Calculated properties

Task: estimate the r²SCAN result for Ga7AlAs2Sb6 [Pm] (+0.8% biaxial strain in the (001) plane).
Answer: total energy per atom referenced to zero strain 0.927 meV/atom and average in-plane stress (σxx + σyy)/2 (tensile > 0) 0.733 GPa

Q: What does r2SCAN-L give for potassium niobate [Amm2] (+4.5% shear strain between [001] and [100])?
A: The total energy per atom referenced to zero strain is 6.758 meV/atom and the shear stress τ is 3.810 GPa.

Task: estimate the GFN1-xTB (tight binding) result for Ti8Si2C3N [Cm] (+1.5% shear strain between [001] and [010]).
Answer: total energy per atom referenced to zero strain 0.753 meV/atom and shear stress τ 1.322 GPa

Q: What does PET-OMat-S (machine-learned potential) give for GaInCuAgSe4 [I-4] (+2% biaxial strain in the (100) plane)?
A: The total energy per atom referenced to zero strain is 3.236 meV/atom and the average in-plane stress (σxx + σyy)/2 (tensile > 0) is 1.000 GPa.

Task: estimate the MACE-MPA-0 (machine-learned potential) result for CoPtIr2Ge2Si6 [Pm] (-2% biaxial strain in the (001) plane).
Answer: total energy per atom referenced to zero strain 5.942 meV/atom and average in-plane stress (σxx + σyy)/2 (tensile > 0) -3.032 GPa

Task: estimate the SevenNet-0+D3(BJ) (machine-learned potential) result for the strontium calcium selenide Sr2CaSe3 [Cmcm] (+3.38% shear strain between [001] and [010]).
Answer: total energy per atom referenced to zero strain 2.397 meV/atom and shear stress τ 0.779 GPa

Q: What does PET-MAD-S 1.6 (machine-learned potential) give for ZnMg2Se2Te [I-4m2] (+3.38% shear strain between [100] and [001])?
A: The total energy per atom referenced to zero strain is 2.740 meV/atom and the shear stress τ is 0.879 GPa.

Q: What does r²SCAN give for magnesium metasilicate post-perovskite (+2.4% uniaxial strain along [100], other dimensions held)?
A: The total energy per atom referenced to zero strain is 8.312 meV/atom and the σ (uniaxial, tension positive) is 13.93 GPa.